r²SCAN predicts that LaGa(PO4)2 in P-3 has an ion-clamped dielectric constant of 3.20, an ionic part of the relative permittivity of 14.1, a RI of 1.79, a birefringence δ of 0.005, a reflectance in the transparent region below the gap of 0.080 and an α$_{el}$ of 14.3 Å³ per formula unit. r²SCAN and r²SCAN+rVV10 predicts that hydrohalite (NaCl·2H$_{2}$O) has an ion-clamped dielectric constant of 2.21, an ionic part of the relative permittivity of 2.38, a RI of 1.49, a birefringence δ of 0.013, a reflectance in the transparent region below the gap of 0.038 and an α$_{el}$ of 6.29 Å³ per formula unit. r²SCAN and r²SCAN+rVV10 gives Bi$_{2}$S$_{3}$ in R$\bar{3}$m an ion-clamped dielectric constant of 11.7, an ionic part of the relative permittivity of 42.6, a RI of 3.43, a birefringence δ of 0.864, a reflectance in the transparent region below the gap of 0.300 and an α$_{el}$ of 24.4 Å³ per formula unit. Experimentally, Bi2S3 (orthorhombic, Pnma) has an electronic permittivity of 10.9. r²SCAN+U and HSE06 predicts that CoSiF$_{6}$ in R$\bar{3}$ has an ion-clamped dielectric constant of 2.08, an ionic part of the relative permittivity of 2.86, a RI of 1.44, a birefringence δ of 0.003, a reflectance in the transparent region below the gap of 0.033 and an α$_{el}$ of 5.62 Å³ per formula unit. r²SCAN gives Cs$_{2}$Al$_{2}$O(PO$_{4}$)$_{2}$ in P$\bar{1}$ an ion-clamped dielectric constant of 2.40, an ionic part of the relative permittivity of 3.76, a RI of 1.55, a birefringence δ of 0.015, a reflectance in the transparent region below the gap of 0.046 and an α$_{el}$ of 19.1 Å³ per formula unit. r²SCAN and r²SCAN+rVV10 predicts that La$_{3}$MgAlSe$_{7}$ in P6$_{3}$ has an ion-clamped dielectric constant of 7.02, an ionic part of the relative permittivity of 9.68, a RI of 2.65, a birefringence δ of 0.022, a reflectance in the transparent region below the gap of 0.204 and an α$_{el}$ of 49.4 Å³ per formula unit. r²SCAN+U and PBEsol+U predicts that Ca$_{3}$V$_{2}$Si$_{3}$O$_{12}$ in P$\bar{1}$ has an ion-clamped dielectric constant of 3.87, an ionic part of the relative permittivity of 6.22, a RI of 1.97, a birefringence δ of 0.019, a reflectance in the transparent region below the gap of 0.106 and an α$_{el}$ of 25.7 Å³ per formula unit. HSE06 gives K$_{2}$Zr$_{3}$OF$_{12}$ in R$\bar{3}$m an ion-clamped dielectric constant of 2.40, a RI of 1.55, a birefringence δ of 0.027, a reflectance in the transparent region below the gap of 0.046 and an α$_{el}$ of 18.6 Å³ per formula unit. r²SCAN and r²SCAN+rVV10 gives Ba4SeS3 in Cmmm an ion-clamped dielectric constant of 4.51, an ionic part of the relative permittivity of 8.08, a RI of 2.12, a birefringence δ of 0.001, a reflectance in the transparent region below the gap of 0.129 and an α$_{el}$ of 34.5 Å³ per formula unit. HSE06 gives BiScV$_{2}$O$_{8}$ in P$\bar{3}$m1 an ion-clamped dielectric constant of 4.06, a RI of 2.01, a birefringence δ of 0.142, a reflectance in the transparent region below the gap of 0.113 and an α$_{el}$ of 21.3 Å³ per formula unit. HSE06 gives Ga3SiCN3 in Pm an ion-clamped dielectric constant of 5.39, a RI of 2.32, a birefringence δ of 0.040, a reflectance in the transparent region below the gap of 0.158 and an α$_{el}$ of 12.5 Å³ per formula unit. HSE06 gives rock-salt AgBr in Fm-3m an ion-clamped dielectric constant of 4.87, a RI of 2.21, a birefringence δ of 0.000, a reflectance in the transparent region below the gap of 0.142 and an α$_{el}$ of 6.51 Å³ per formula unit. In the lab, it shows an electronic permittivity of 4.6 and a refractive index of 2.166 (high-frequency electronic limit, n infinity). HSE06 predicts that Ca6GeO8 in Fm-3m has an ion-clamped dielectric constant of 3.18, a RI of 1.78, a birefringence δ of 0.000, a reflectance in the transparent region below the gap of 0.079 and an α$_{el}$ of 20.9 Å³ per formula unit. r²SCAN and r²SCAN+rVV10 gives InSiS$_{3}$ in P$\bar{3}$1m an ion-clamped dielectric constant of 6.25, an ionic part of the relative permittivity of 5.11, a RI of 2.50, a birefringence δ of 0.485, a reflectance in the transparent region below the gap of 0.184 and an α$_{el}$ of 16.6 Å³ per formula unit. r²SCAN+U and HSE06 predicts that Bi$_{2}$FeTiO$_{6}$ in P1 has an ion-clamped dielectric constant of 5.81, an ionic part of the relative permittivity of 35.3, a RI of 2.41, a birefringence δ of 0.109, a reflectance in the transparent region below the gap of 0.171 and an α$_{el}$ of 19.0 Å³ per formula unit. HSE06 predicts that CaCoP$_{2}$O$_{7}$ in P$\bar{1}$ has an ion-clamped dielectric constant of 2.85, a RI of 1.69, a birefringence δ of 0.017, a reflectance in the transparent region below the gap of 0.066 and an α$_{el}$ of 11.5 Å³ per formula unit.